Calculated properties

[r2SCAN+U] Li4Fe2TeO8 in Pbam: formation energy from the elements = -1.83 eV/atom